* InGaZnO4 in a low-density amorphous state at 4.75 g/cm³, Ga atom (bonded to 4 O; 3.33 Å from the defect) at interstitial H (charge -1; as a hydroxyl; nearest metals Ga at 2.4 Å, Zn at 2.7 Å, In at 2.7 Å, In at 2.9 Å and Ga at 2.9 Å): HSE06 on r²SCAN geometries (remark: such values missed their lab check; a learned potential made the glass; it may ionize in a larger cell; metals trap two of the electrons, and in HSE06 such forms are almost never as stable as charge +1) ⁷¹Ga quadrupole coupling constant (C_Q) -16.6 MHz
* am-Ga2O3, Ga atom (bonded to 5 O; 3.73 Å from the defect) at an O vacancy holding one H (charge -1; as H on metal; the missing O was bonded to 3 Ga; nearest metals Ga at 1.6 Å, Ga at 1.6 Å, Ga at 2.1 Å, Ga at 3.3 Å and Ga at 3.4 Å): HSE06 on r²SCAN geometries (remark: such values missed their lab check; a learned potential made the glass; metals trap two of the electrons, and in HSE06 such forms are almost never as stable as charge +1; the sign means little, as η is near 1) ⁷¹Ga quadrupole coupling constant (C_Q) -30.7 MHz